Calculated properties

With DFT-r2SCAN, we obtain for wurtzite GaN doped with 16.7% Er on the cation sites (zero pressure, one Ga40Er8N48 SQS) (remark: not checked against measurements) a static dielectric constant perpendicular to c at fixed strain of 10.41 and a c-axis static dielectric constant, strain-clamped of 12.20.
Calculations on wurtzite GaN doped with 8.33% In on the cation sites ((0001) film, -2% biaxial strain, one Ga44In4N48 SQS) with DFT-r2SCAN (remark: not checked against measurements) yield a static dielectric constant perpendicular to c at fixed strain of 9.36 and a c-axis static dielectric constant, strain-clamped of 10.72.
Calculations on wurtzite GaN doped with Sc (41.7% of all cation sites), with the dopants restricted to alternating c-planes (Ga28Sc20N48 periodic cell, no epitaxial constraint, relaxed lattice) with DFT-HSE06 (remark: not checked against measurements) yield a static dielectric constant perpendicular to c at fixed strain of 10.90 and a c-axis static dielectric constant, strain-clamped of 12.31.
With DFT-PBEsol, we obtain for wurtzite Al0.67Sc0.33N with Mg on 2.08% of the cation sites and Hf on 2.08% of the cation sites (stress-free, one quasi-random Al30Sc16HfMgN48 cell) a static dielectric constant perpendicular to c at fixed strain of 10.06 and a c-axis static dielectric constant, strain-clamped of 14.45.